Task: estimate the PBEsol result for Al randomly substituted for W in W [Im-3m] (12.0 defects per 100 lattice sites).
Answer: RMS atomic displacement from lattice sites 0.04 Å and largest principal strain against the perfect crystal at equal volume (in any cell, uncertain by up to 2 points) 0.1 %

Task: estimate the rev-vdW-DF2 result for Mo((CH3)3CN) adsorbed on Mo/N-terminated β-Mo2N(001) (remark: this method missed its lab check; the program warned about an electronic state).
Answer: formation energy ΔEf with respect to solid molybdenum and gaseous CH4, NH3 and H2 3.07 eV

Q: What does PBE0-D3(BJ) give for the gas-phase reaction Mo(CO)5(CNMe) → Mo(CO)4(CNMe) + CO (CNMe: methyl isocyanide)?
A: The d(Mo-C) to the leaving ligand in the reactant is 2.044 Å, the total bond order to the leaving ligand (Wiberg-Mayer analysis) is 0.81, the relaxed stretching force constant of the bond being broken is 209 N/m, the atoms-in-molecules (AIM) charge on the leaving ligand in the reactant is -0.25 e and the De (frozen fragment geometries) is 193 kJ/mol.

Q: What does RPBE//rev-vdW-DF2 give for CHNH2* dissociation to CNH2* + H* on the Al3Sc(111) surface exposing both Al and Sc?
A: The transition-state energy relative to the adsorbed reactant is 1.26 eV.

Task: estimate the PBE0-D3(BJ)/SMD//B3LYP-D4 result for the aqueous reaction HOOCCOOH + Sn(OH)3(OIn(OH)2(H2O)) → In(OH)2(OC(O)(C(O)(OH)))(H2O) + Sn(OH)4 (1 M undissociated species in pure water, implicit solvent only) (remark: checked against only a few measurements).
Answer: free-energy change ΔG from reactants to products at 25 °C -43.2 kJ/mol

Task: estimate the transition-state theory on r2SCAN+rVV10 (no better than guessing on published processes) result for the initial uptake of dicarbonyl(methylcyclopentadienyl)(nitrosyl)molybdenum with no inhibitor on bare TiN(100) surface versus an amorphous Al2O3 surface with 7.2 OH per nm² (10 Pa precursor partial pressure) (remark: this method missed its lab check on sticking probabilities; first steps on ideal surfaces, not a film's selectivity; one patch of a glass that a learned potential made; the slab has a lower form; this approach missed its lab check on selectivity; uptake on TiN(100) may be too high).
Answer: log10 of the uptake rate on TiN(100) over that on Al2O3 at 150 °C 8.9, log10 of the uptake rate on TiN(100) over that on Al2O3 at 250 °C 8.4 and log10 of the uptake rate on TiN(100) over that on Al2O3 at 350 °C 8.0

Task: estimate the scalar-relativistic PBE0 result for the Cu + Sb system (two neutral atoms in free space) (lowest state found, E(AB) − E(A) − E(B)) (remark: not checked against measurements).
Answer: V(r = 0.7 Å) 681.6 eV, V(r = 0.8 Å) 418.3 eV, V(r = 0.9 Å) 262.1 eV, V(r = 1 Å) 162.2 eV, V(r = 1.1 Å) 100.2 eV and V(r = 1.2 Å) 62.55 eV

Q: What does B3LYP-D4/C-PCM give for the second intermediate in the aqueous cleavage of the Si-N bond of Si(NHSiH3)(OSiH3)(OH)-NHSiH3 (a cluster model of silicon oxynitride) by OH⁻ (3 further explicit waters, etchant at 1 mol/L, associative path; at this point: adduct)?
A: The r(Si–N_leaving) is 2.122 Å.